compound & system & theory & remark & ¹¹⁵In quadrupolar coupling constant C_Q [MHz] & quadrupolar asymmetry \\
\hline
amorphous oxide of In and Ga in the atomic ratio 2:1 & In atom (bonded to 6 O; 3.62 Å from the defect) at interstitial H (charge -1; as H on metal; nearest metals In at 1.8 Å, In at 2.0 Å, In at 3.0 Å, In at 3.4 Å and Ga at 3.5 Å) & r²SCAN & such values missed their lab check, which had only other elements; a learned potential made the glass; usually not the lowest form at this charge; includes a lasting rearrangement of the glass & -174 & 0.66 \\